Calculated properties

r2SCAN+D3(BJ) gives Cs2SiF6 (Fm-3m) (-2% uniaxial strain along [111]) an energy relative to the unstrained cell of 0.497 meV/atom and a uniaxial stress, positive in tension of -0.411 GPa.